First-principles data

[DFT-r2SCAN] As replacing the dangling-bond Ge (backed by two Ge and one O) near GeO2 on Ge(001), 0.8 Å into the Ge from interface 1 (remark: one site in one model; not checked against measurements): passivation reaction energy (negative if exothermic) exchanging atoms with grey As and Ge (Fermi level at mid-gap of Ge) = -0.34 eV